DFT results

rearranged form of amorphous Si3N4 with NH2 and NH, then modified (added HCl: 3.4 per nm²), recoil ejection of NH3 from the surface, kick along the outward normal to the group NH3 as a whole, which has 1 N-Si bond to the surface and whose N lies 2.00 Å below the highest atom, 1.16 nm² cell at 0 K / r2SCAN (remark: a learned potential made the glass) / nitrogen–silicon bond length to the surface before the kick: 1.81 Å / mean N-H bond length within the group before the kick: 1.05 Å / group Bader charge q_Bader before recoil: -0.06 e / pre-kick Bader charge of the kicked N: -1.62 e / average Bader charge on the bonded Si neighbours prior to recoil: 3.05 e